Calculated properties

the lanthanum hafnium oxide La₂HfO₅ in Pnma was studied in DFT (r2SCAN), where its volume equals 16.4 Å³/atom.